compound; symmetry; functional; remark; result
K2Mn2Br7; P-1; HSE06; -; calculated band gap 0.38 eV
C3H6N8Na2O4; P-1; r²SCAN+rVV10; -; "convex hull distance ΔE_hull 222 meV atom⁻¹; cohesive energy Ec 4.41 eV/atom; density 1.86 g/cm^3"
La4PTe3; Cmmm; r²SCAN+rVV10; -; "elastic tensor component C11 104 GPa; elastic tensor component C12 19.5 GPa; elastic tensor component C13 66.0 GPa; elastic tensor component C22 151 GPa; elastic tensor component C23 17.2 GPa; elastic tensor component C33 105 GPa"
TlFeNpO6; P-31c; r²SCAN; -; "magnitude of ms(Fe) with SOC 3.82 μB; magnitude of ms(Np) with SOC 0.94 μB"
TiNb4S8; P63/mmc; r²SCAN; -; "Ti 3d orbital occupancy per atom 2.7; band center ε_3d − EF of occupied Ti states -3.40 eV; Nb 4d orbital occupancy per atom 4.2; S 3p orbital occupancy per atom 4.4; band center ε_3p − EF of occupied S states -4.04 eV"
beta-BaZr(PO4)2; -; r²SCAN; -; "Zr quadrupolar coupling magnitude 17.5 MHz; highest Zr NQR frequency 5.24 MHz; electric field gradient Vzz at P -3.44 ×10²¹ V/m²; quadrupole asymmetry parameter for phosphorus 0.00"
TbNiGa; Pnma; r²SCAN; metallic, and in good metals electrons carry most of the heat; "bulk/shear modulus ratio 3.80; speed of sound (longitudinal) 3.85 km s⁻¹; speed of sound (transverse waves) 1.70 km s⁻¹; average sound velocity 1.92 km s⁻¹; Debye temp. 219 K; minimum lattice thermal conductivity 0.59 W m-1 K-1"
IrZn5; Cmmm; r²SCAN; -; "unscreened free-carrier plasma energy ħω_p 6.40 eV; smallest principal value of unscreened ħω_p 5.73 eV; position of the lowest plasmon resonance 15.07 eV; −ε′/ε″ (633 nm) 0.21; absorptance averaged over the solar spectrum in the opaque limit 34 %; daylight transmittance of a 10 nm film 25 %"
Ga4SnTe7; Pc; r²SCAN+rVV10; -; "Bader volume averaged over Ga sites 17.9 Å^3; Bader volume averaged over Sn sites 36.1 Å^3; Bader volume averaged over Te sites 41.6 Å^3"
TaNi14Zn; P4/mmm; r²SCAN; -; Ta atomic magnetic moment μ(Ta) -0.11 μB
PdGe3Te4; Imm2; r²SCAN+rVV10; -; "unscreened free-carrier plasma energy ħω_p 4.37 eV; smallest principal value of unscreened ħω_p 3.64 eV; position of the lowest plasmon resonance 17.32 eV; −ε′/ε″ (633 nm) 0.64; absorptance averaged over the solar spectrum in the opaque limit 27 %; daylight transmittance of a 10 nm film 13 %"
Sc3CrPd12; P4/mmm; r²SCAN; -; largest sphere-integrated spin magnetic moment 3.47 μB